| formula | symmetry | system | theory | vacuum work function [eV] |
|---|---|---|---|---|
| NbTiSiGe(010) surface | #8 | slab thickness = 9.1 Å | revPBE | 4.08 |